First-principles data

Compound; Theory; Remark; Result
a-Si0.7Y0.3O1.85 gate dielectric on InGaAs2; r2SCAN meta-GGA; "a learned potential made the glass; this method failed its lab check"; "insulator density 3.134 g/cm³; insulator's optical permittivity 2.604"
Ir(001) on Sr-ended SrHfO3(010) (orthorhombic perovskite structure); r2SCAN+rVV10; this method failed a lab check: a work of adhesion's change between two substrates; "work of separation 1.37 J/m²; work of adhesion (at most twice the metal's surface energy) 1.37 J/m²; contact angle 128 degrees"
TaRuSb(110) grown on cubic CdSe(110); r2SCAN+rVV10; -; "work of separation 1.65 J/m²; shortest distance across 2.57 Å; interface dipole 0.03 eV"
PtSe2 on SnS2; r2SCAN+rVV10 with HSE06 band edges; -; electron barrier from the lower sheet into the upper 0.816 eV
CuZn(110)–Sr-ended SrSnO3(010) interface; r2SCAN+rVV10 with HSE06 band edges; -; electron barrier 0.84 eV
Al0.3125Ga0.6875As0.5Sb0.5/Ga0.8125Al0.1875Sb heterostructure, coherently strained to (001)-oriented InP0.6875Sb0.3125; HSE06 + spin-orbit coupling; -; "electron barrier from the first layer into the second 0.270 eV; hole barrier from the first layer into the second -0.208 eV; theoretical first layer's gap 0.749 eV; theoretical second layer's gap 0.810 eV"
BeS(110) on a LiAlSi(110) substrate; r2SCAN+rVV10 with HSE06 band edges; -; "valence offset (film less substrate) -2.36 eV; conduction offset (film less substrate) 1.25 eV"
SrAg5(0001) grown on GaAs(110); r2SCAN+rVV10; -; "shortest distance across 2.52 Å; interface dipole -0.99 eV"